Simulation summary

DFT-r2SCAN run on ScTiCu4Al2 (I41/amd) finished: plasma frequency = 4.22 eV, rms Fermi velocity = 5.96 ×10⁵ m/s, resistivity times mean free path = 17.2 ×10⁻¹⁶ Ω m², lowest plasma frequency = 4.12 eV, highest plasma frequency = 4.27 eV, resistivity times mean free path along best axis = 16.6 ×10⁻¹⁶ Ω m²
DFT-r2SCAN run on F6 Mg2 Sn1 (P-31m, no. 162) finished: mean electron effective mass = 0.78 electron masses
DFT-r2SCAN run on P2 Rh1 Sr1 Ti1 (I-4m2, no. 119) finished: states at the Fermi level per eV per atom of its element (Sr 4d) = 0.091, states at the Fermi level per eV per atom of its element (Ti 3d) = 0.63, states at the Fermi level per eV per atom of its element (Rh 4d) = 0.79, states at the Fermi level per eV per atom of its element (P 3p) = 0.20
r2SCAN+U run on Fe11 Mg1 O18 (P1, no. 1) finished: electrons per atom (filled shells, Fe 3d) = 5.7, band centre from the valence band top (filled shells, Fe 3d) = -5.62 eV, electrons per atom (filled shells, O 2p) = 5.2, band centre from the valence band top (filled shells, O 2p) = -2.98 eV